First-principles data

Compound, Symmetry, observed, Functional, Energy of formation [eV per atom]
eta2-CuAl, C2/m, formation enthalpy -9.8 kcal/mol (298 K), r²SCAN, -0.2
YAlO3, R-3c, "YAlO3 (perovskite, Pnma): formation enthalpy -1813.4 kJ/mol (298 K)", r2SCAN+rVV10, -3.7